DFT results

We ran DFT-PBEsol on MgSnP2O8 (C2/m) (-1.5% biaxial strain in the (100) plane) and found that its static dielectric constant is 7.9.
When ordered Cs0.5Rb0.5In0.5Ga0.5O2 (I-4) (external pressure of 6 GPa) is calculated with DFT-PBEsol, the static dielectric constant is 9.6.
We ran DFT (LDA) on NaBC (P6_3/mmc) (under biaxial strain of +3% in the (0001) plane) and found that its static dielectric constant is 12.4.
We ran DFT-PBEsol on Rb2MgCl4 (I4/mmm) and found that its static dielectric constant is 7.8.